DFT results

Crystal & Symmetry & Case & Functional & Remark & Result \\
\hline
perovskite zinc metagermanate & Pnma, orthorhombic & In substitutional on Zn (InZn), sublattice concentration 1/8 & SOGGA11 & doubtful & substitution energy 1.09 eV \\
monoclinic ZrSe$_{2}$I$_{2}$ & C2/m, monoclinic & 2D form, 1-layer & HSE03+SOC & - & theoretical smallest direct gap 1.809 eV \\
RuN2 & Pnnm & Cu substituting for Ru, 1 in 8 & DFT-PBEsol & - & density of states within about 0.4 eV of the Fermi level 0.449 states/eV per atom \\
Ti2CoCu & Fm-3m & (110) surface, 8.4 Å film & vdW-DF3-opt2 & - & work function 4.28 eV \\
monoclinic Ag$_{2}$In$_{2}$GeO$_{6}$ & C2/m, monoclinic & neutral In vacancy (VIn), simulation box of 33 atoms & AM05 & doubtful: the moment doesn't fit the electron count, so bands are partly filled on this k-mesh & net spin moment of the cell 0.878 μB; largest spin moment on one atom 0.157 μB \\
tetragonal La$_{3}$Cr$_{2}$N$_{6}$(101) slab & I4/mmm, tetragonal & 7.5-Å-thick slab & DFT-r2SCAN & doubtful & largest spin moment on one atom 1.769 μB \\
hexagonal Ni$_{3}$InSn$_{2}$ & P6/mmm, hexagonal & Mg substitutional on In (MgIn), sublattice concentration 1/6 & optB86b-vdW & - & density of states within about 0.4 eV of the Fermi level 0.434 states/eV per atom \\
HfIrSn & F-43m & (110) surface, 11.1 Å film & DFT-HSE06 & - & density of states within about 0.2 eV of the Fermi level 0.510 states/eV per atom \\
cubic Li$_{3}$SrTa$_{4}$O$_{12}$ & Im$\bar{3}$, cubic & Au substitutional on Li (AuLi), sublattice concentration 1/6 & DFT-r2SCAN & - & density of states within about 0.4 eV of the Fermi level 0.144 states/eV per atom \\
tetragonal Ba$_{3}$MgAg$_{2}$(110) slab & P4/mmm, tetragonal & 8.6-Å-thick slab & DFT-HSE06 & doubtful & density of states within about 0.2 eV of the Fermi level 0.883 states/eV per atom \\
trigonal Ta$_{2}$MoCo$_{9}$ & P$\bar{3}$m1, trigonal & - & PBEsol+SOC & - & density of states within about 0.4 eV of the Fermi level 0.991 states/eV per atom \\
Ca6ZnGa & I4/mmm & (100) surface, 7.8 Å film & DFT-HSE06 & doubtful: it includes the strain energy of another functional's geometry & surface energy 0.56 J/m2 \\
triclinic Lu$_{4}$Zr$_{3}$O$_{12}$ & P$\bar{1}$, triclinic & Sc substitutional on Zr (ScZr) (site 2 of 2), sublattice concentration 1/6 & DFT-HSE06 & doubtful: it includes the strain energy of another functional's geometry & substitution energy 3.33 eV \\
Cs2PbCl6 & P-3m1 & (10-10) surface, 6.3 Å film & DFT-PBEsol & - & electron affinity 4.74 eV \\
tetragonal Rb$_{2}$IrClBr$_{5}$ & I4mm, tetragonal & - & DFT-r2SCAN & - & theoretical band gap 0.00 eV \\
monoclinic wolframite scandium niobate & - & Se substitutional on O (SeO) (next to 1 Nb and 2 Sc), sublattice concentration 1/16 & DFT-PBEsol & - & substitution energy 5.33 eV \\
tetragonal MoNi$_{2}$Al & P4/mmm, tetragonal & - & DFT-PBEsol & without LO-TO splitting & top optical phonon 333 cm-1 \\
orthorhombic Cu$_{3}$BiSe$_{4}$(110) slab & Pmn2$_{1}$, orthorhombic & 10.4-Å-thick slab & DFT-HSE06 & doubtful: it includes the strain energy of another functional's geometry & surface energy 0.25 J/m2 \\
orthorhombic La$_{3}$Ga$_{3}$Ge(010) slab & Imm2, orthorhombic & 4.4-Å-thick slab & DFT-PBEsol & - & density of states within about 0.2 eV of the Fermi level 0.792 states/eV per atom \\
stishovite (SiO2) & P42/mnm & neutral Si vacancy, 24-atom cell & DFT-r2SCAN & doubtful: the moment doesn't fit the electron count, so bands are partly filled on this k-mesh & net spin moment of the cell 3.876 μB; largest spin moment on one atom 0.518 μB \\
tetragonal YScSe$_{2}$ & P4/mmm, tetragonal & neutral Sc antisite on the Se site (ScSe) (next to 4 Sc and 2 Y), 32-atom cell, chemical potentials of the pure elements & MACE-MPA-0 (machine-learned potential) & - & defect formation energy 4.86 eV \\
cubic HfTiMn$_{4}$ & F$\bar{4}$3m, cubic & Mo substitutional on Ti (MoTi), sublattice concentration 1/4 & revTPSS & - & density of states within about 0.4 eV of the Fermi level 1.146 states/eV per atom; spin polarisation near the Fermi level 33.27 %; net spin moment of the cell 14.17 μB; largest spin moment on one atom 1.143 μB \\
monoclinic CsTiTe$_{2}$(001) slab & C2/c, monoclinic & 5.9-Å-thick slab & r²SCAN+D3(BJ) & - & largest spin moment on one atom 0.945 μB \\
monoclinic LaScTl₂Se₄ & P2/m & Cd_Tl (site 2 of 2), 1 in 8 & r²SCAN0 & doubtful: a hybrid seldom loses a moment, so this one has probably kept a false state from its start & theoretical widest gap near the Fermi level 1.329 eV; theoretical gap between filled and empty levels 0.000 eV; net spin moment of the cell 0.000 μB; largest spin moment on one atom 0.000 μB \\